Computed values

* Zr2Co2Ir (Immm, no. 71), 193Ir Mössbauer effect: DFT-r2SCAN Ir isomer shift relative to Ir metal 1.52 mm/s
* Ti6Fe5Ir (Immm), 193Ir Mössbauer spectrum: DFT-r2SCAN Ir isomer shift relative to Ir metal 2.28 mm/s
* Zr2Co2Ir2ZnIn (P-4m2, no. 115), 193Ir Mössbauer effect: DFT-r2SCAN Ir isomer shift relative to Ir metal 0.75 mm/s
* CaIrAl (Pbcm), 193Ir Mössbauer spectrum: DFT-r2SCAN Ir isomer shift relative to Ir metal 1.08 mm/s
* NbCo2Ir (P4/mmm, no. 123), 193Ir Mössbauer effect: DFT-r2SCAN Ir isomer shift relative to Ir metal 1.45 mm/s
* Ni2IrAu (P4/mmm), 193Ir Mössbauer spectrum: DFT-r2SCAN Ir isomer shift relative to Ir metal 0.52 mm/s
* Y2Fe2Rh2IrB4 (Fmmm), 193Ir Mössbauer spectrum: DFT-r2SCAN Ir isomer shift relative to Ir metal 0.76 mm/s
* GeIrSe (P21/c, no. 14), 193Ir Mössbauer effect: DFT-r2SCAN Ir isomer shift relative to Ir metal -0.58 mm/s